Computed values

rutile HfO2 by LDA => energy difference ΔE with respect to the fluorite structure 31.38 meV atom⁻¹